| Formula | Space group | System | Method | Remark | Result |
|---|---|---|---|---|---|
| amorphous In-Ga-Zn oxide (In:Ga:Zn = 2:1:2) | - | O atom (of a hydroxyl; neighbours In at 2.21 Å (which has 6 O), In at 2.32 Å (6 O), In at 2.34 Å (5 O); H at 0.993 Å; 0.99 Å from the defect) at interstitial H (charge +1; as a hydroxyl; nearest metals In at 2.5 Å, Ga at 2.7 Å, In at 2.7 Å, In at 2.9 Å and Ga at 2.9 Å) | r2SCAN ΔSCF | a learned potential made the glass; without the cell's charged background, about 0.2 eV higher per unit of positive charge | O 1s core-level binding energy shift relative to the O average in the defect-free film 1.55 eV |
| substitutional chlorine impurity on a host site 2.3 Å below the stepped (101̄5) face of ruthenium | - | - | rev-vdW-DF2 | metastable, as the impurity lies over 1 eV lower away from the site | vertical position of Cl above the clean surface's outermost atoms -2.83 angstrom; deviation of the chlorine atom from the regular lattice position 0.57 angstrom; distance between Cl and the closest Ru atom 2.29 angstrom; net charge on chlorine (Bader partitioning) -0.41 e; maximum host-atom displacement Δr_max 0.15 angstrom |
| the reaction CH3N* → CH2N* + H* on Mo/N-terminated β-Mo2N(001) | - | - | r2SCAN+rVV10//rev-vdW-DF2 | the same calculation in rev-vdW-DF2 missed its lab check | activation energy (E_a) relative to the adsorbed reactant state 0.39 eV |
| TaN | P6̄m2 | interstitial B diffusion, at the energy minimum B displaces one N atom and sits on its lattice site | RPBE on rescaled r2SCAN geometries | not checked against measurements; the path seems to pass a lower site, so the real barrier is higher; reaching this path from the most stable site may cost more | migration energy E_m within the (001) plane excluding ZPE 0.63 eV; energy barrier to diffusion parallel to the (001) plane with zero-point vibrational energy from r2SCAN 0.59 eV |
| amorphous In-Zn oxide (In:Zn = 1:3) | - | In atom (neighbours O at 2.11, 2.14, 2.16, 2.17 and 2.30 Å; nearest metal Zn at 3.02 Å; 2.6 Å from the defect) at an O vacancy (charge +1; the missing O was bonded to 1 In and 3 Zn; nearest metals Zn at 1.9 Å, Zn at 2.0 Å, Zn at 2.4 Å, In at 2.6 Å and Zn at 3.1 Å) | HSE06 on r2SCAN geometries | a learned potential made the glass; it may ionize in a larger cell; this form is never the stable one in HSE06 | integrated s spin density within the atom's PAW sphere 0.005 electrons; p-projected spin density integrated over the atomic PAW sphere 0.001 electrons; d spin density integrated over the atom's PAW sphere 0.002 electrons |
| W | Im3̄m | free-standing 1.83 nm thick (111) film, number of atomic layers N = 20 | PBEsol on rescaled r2SCAN geometries | not checked against measurements | energy ΔE above the bulk crystalline phase (T = 0 K) 0.418 eV per atom; effective surface energy γ_eff at 0 K (excess energy per nominal area) 3.88 J/m² |
| Au₃Cd | Pm3̄m | structure optimized with r2SCAN | LAK | - | mean Fermi velocity v_F 14.4 ×10⁵ m/s |
| ZnInGaO₄ | R3m | Sb dopant on a Ga site (SbGa), charge-neutral defect, ordered configuration, averaged over crystal directions | PBEsol (partly with r2SCAN force constants) + T-matrix and Boltzmann transport | the same calculation in r2SCAN missed its lab check; the real, disordered material conducts heat much less well | κ_L at 300 K with 1 × 10¹⁷ defects/cm³ 23.2 W/m·K; lattice thermal conductivity κ_L (300 K, 1e18 defects/cm³) 23.0 W/m·K; 300 K lattice thermal conductivity at a defect density of 1E19 cm-3 21.3 W/m·K; κ_L at 300 K with 1 × 10²⁰ defects/cm³ 15.9 W/m·K; phonon thermal conductivity at 300 K and a defect density of 1 × 10²¹ cm⁻³ 8.16 W/m·K |